First-principles data

We ran r²SCAN+rVV10 with HSE06 band edges on F on the Te site in AlGaBaTe₄ (#125) (Δμ at the growth limit of lowest defect ΔH_f) and found that its charge-state +1 formation energy (E_F at the VB maximum) is 0.75 eV and its charge-state -1 formation energy (E_F at the VB maximum) is 3.42 eV. When AlGa₃O₆(001) surface (#2) (terminated by 2 O, with GaAl beneath, from the bulk band edges) is calculated with r2SCAN, the electron affinity χ is 4.85 eV.